DFT results

wurtzite GaN, iron–silicon defect pair (Fe_Ga–Si_Ga), charge +1, spin 5/2, about C1 symmetry, nucleus: Ga with 4 N at 1.93 to 2.01 Å, 3.15 Å from the atom with the most spin
functional: PBEsol on HSE06 geometries
quadrupole coupling eQVzz/h of ⁶⁹Ga: 14.4 MHz
net spin on the atom (in its Voronoi cell): 0.015 electrons